DFT (PBEsol) predicts that CsRb3Cl8 (Cm) (in the CsRb3Br8 lattice) has a ⟨dNN⟩ of 2.763 angstrom and an average distance from the Cl site to the atoms in its nearest-neighbour shell of 2.485 angstrom.
DFT (PBEsol) gives MgLuYAl (F-43m) (in the MgLaYAl lattice) a ⟨dNN⟩ of 3.232 angstrom and a Lu-site bond length averaged over the 8 nearest neighbours of 3.232 angstrom.
r2SCAN meta-GGA gives BaCdB2O5 (C2) (on the lattice of BaMgB2O5) a ⟨dNN⟩ of 1.598 angstrom and a Cd-site bond length averaged over the 4 nearest neighbours of 2.146 angstrom.
r2SCAN meta-GGA gives Ga5B3P8 (R3m) (in the Ga5B3As8 lattice) a ⟨dNN⟩ of 2.220 angstrom and an average distance from the P site to the atoms in its nearest-neighbour shell of 2.310 angstrom.
HSE06 hybrid DFT gives Al4TiGeO10 (Amm2) (in the Al4HfTiO10 lattice) a ⟨dNN⟩ of 1.857 angstrom and a Ge-site bond length averaged over the 6 nearest neighbours of 1.945 angstrom.
HSE06+D3 gives AuAsS2 (Pm) (in the AuPS2 lattice) a ⟨dNN⟩ of 2.196 angstrom and an As-site bond length averaged over the 4 nearest neighbours of 2.238 angstrom.
r2SCAN meta-GGA predicts that Ag2PtF6 (R-3) (+1.5% [1-100]/[0001] shear strain) has a ⟨dNN⟩ of 2.055 angstrom, a minimum distance from Ag to its nearest neighbors of 2.432 angstrom and a d_max from Ag to its first coordination shell of 2.641 angstrom.
r2SCAN meta-GGA gives α′-gallium sesquisulfide (Cc) ((001)-plane biaxial strain: +1.2%) (remark: doubtful: two programs disagree under PBEsol) a ⟨dNN⟩ of 2.250 angstrom and a minimum distance from Ga to its nearest neighbors of 2.206 angstrom.